DFT results

Mg<sub>3</sub>MoO<sub>6</sub> [R3]; a switching path (energies and Berry phases in r2SCAN); ideal switching field: 53.6 MV/cm
alpha-Cs<sub>2</sub>MoO<sub>4</sub> [Pnma]; a symmetry test for polarity (on r2SCAN's structure); ideal switching field: 0 MV/cm